* near-interface P vacancy, Al2O3 on In-terminated (001) InP, 1.9 Å into the InP from interface 2, the lower cation-terminated (001) face of InP against Al2O3, at a site bonded to 4 In: HISS (remark: one site in one model; shallow levels aren't counted; the defect moves or rebonds away from this site; includes a wider rearrangement of the stack) equilibrium trap charge state with the Fermi level at Ev of InP 3 e, favored charge state under n-type-limit conditions, EF = EC of InP 1 e
* an In dangling bond (backed by two P and one O) with added F near the interface of HfO2 on In-terminated InP(001), 1.0 Å into the InP from interface 2, the lower cation-terminated (001) face of InP against HfO2: DFT-HSE06 (remark: one site in one model; shallow levels aren't counted; a lower structure may be missing; the passivant doesn't stay bonded at the defect; the defect moves or rebonds away from this site; its depth differs with its charge) equilibrium trap charge state with the Fermi level at Ev of InP 2 e, favored charge state under n-type-limit conditions, EF = EC of InP 0.00 e